Rh (Fm-3m), Mn-O pair (Mn on Rh's site and interstitial O), 108-site supercell, 1.81 Å apart, sharing no host neighbours, O beside 3 Rh; r2SCAN meta-GGA; d_min(O-Rh) 1.93 Å